{"compound": "La-doped rutile TiO2 with 4 La replacing Ti and 2 O vacancies per 8 formula units", "system": "lowest arrangement found, stress-free, space group Cc, the ideal rutile cell's axes a ≤ b", "method": "PBEsol", "remark": "the same calculation in r2SCAN+rVV10 missed its lab check; the rutile cell is probably only metastable; the rutile cell is partly reconstructed; undoped rutile TiO2 comes out much too soft", "frequency of the a-polarised soft phonon [cm^-1]": 122, "soft-mode wavenumber along b [cm^-1]": 122, "polar soft-mode frequency ω_SM along c [cm^-1]": 141, "relative contribution of the soft mode to the lattice dielectric constant along a": 0.16, "fractional soft-mode contribution to ε_ion along b": 0.16, "soft-mode dielectric strength normalised to the sum over all polar phonons (E ∥ c)": 0.19}